Computed values

ReW3S5Se3 (P3m1) by GFN1-xTB (tight binding) (remark: doubtful: it relaxed to a cell whose proportions differ from the given one's by over 8%) -> near-Fermi-level density of states (DOS, window half-width ≈ 0.4 eV) 0.288 states/eV per atom
calcium metaplumbate (CaPbO3) (I4/mcm) by WC (remark: doubtful: the gap is so narrow that the bands may be inverted) -> mh* (harmonic average over directions) 1.033 m₀
TaWSTe3 (P3m1), at 2 GPa by r2SCAN+rVV10 -> near-Fermi-level density of states (DOS, window half-width ≈ 0.2 eV) 0.724 states/eV per atom
Eu2Nd3Hg3 intermetallic (P63/mcm) by PBE+U -> cell parameter a 9.225 angstrom, unit-cell edge length c 6.983 angstrom
LaPb2TaO6 (lanthanum lead tantalum oxide) (R-3) by GGA-PBE -> cell parameter a 6.225 angstrom, unit-cell edge length c 14.23 angstrom, density 8.657 g/cm^3, average nearest-neighbor distance 2.173 angstrom, shortest Ta nearest-neighbour distance 2.019 angstrom, maximum first-shell bond length around tantalum 2.019 angstrom
ScBiAl2O6 (scandium bismuth aluminum oxide) (R3) by MACE-MPA-0 (machine-learned potential) -> bulk modulus K 148 GPa
HfPtSn (F-43m) by r²SCAN -> static relative permittivity 18.7
PbSiGe2 (Pmm2) by GGA-PBEsol (remark: doubtful) -> near-Fermi-level density of states (DOS, window half-width ≈ 0.2 eV) 0.082 states/eV per atom